Calculated properties

Q: What does hybrid DFT (HSE06) give for Cd4SSe2Te (C2/m)?
A: The formation energy per atom is -0.55 eV atom⁻¹.

Task: estimate the PET-OMat-S (machine-learned potential) result for Rb₂LiIrBr₆ (P3̄m1).
Answer: formation energy per atom -1.28 eV atom⁻¹

Task: estimate the DFT (LDA) result for CsH2As (C2) (remark: doubtful: it includes the strain energy of another functional's geometry).
Answer: formation energy per atom -0.30 eV atom⁻¹

Q: What does DFT (LDA) give for CsRb₂Au₃Bi₂ (R3̄m)?
A: The formation energy per atom is -0.33 eV atom⁻¹.

Q: What does PET-OMAD-S (machine-learned potential) give for Pb₃Hg₂Se₂Te₃ (R3m)?
A: The formation energy per atom is -0.29 eV atom⁻¹.

Task: estimate the TPSS result for Mg₅Ni (P4/mmm) (remark: doubtful: it includes the strain energy of another functional's geometry).
Answer: formation energy per atom -0.02 eV atom⁻¹

Q: What does DFT (r2SCAN) give for Zn2PAt (I-42d)?
A: The formation energy per atom is -0.48 eV atom⁻¹.

Task: estimate the DFT-PBEsol result for RhPdZnGe (P4mm).
Answer: formation energy per atom -0.45 eV atom⁻¹

Q: What does HSE06+D3(BJ) give for TaHfMoS₆ (P3m1) (remark: doubtful: it includes the strain energy of another functional's geometry)?
A: The formation energy per atom is -1.21 eV atom⁻¹.

Q: What does WC give for V₄NbB₄ (I4/m) (remark: doubtful: it includes the strain energy of another functional's geometry)?
A: The formation energy per atom is -0.39 eV atom⁻¹.

Q: What does r2SCAN+D3(BJ)-ATM give for Lu2SiSe (R-3m)?
A: The formation energy per atom is -1.41 eV atom⁻¹.

Task: estimate the MACE-MPA-0 (machine-learned potential) result for ScZn₃GaS₆ (R3m).
Answer: formation energy per atom -0.98 eV atom⁻¹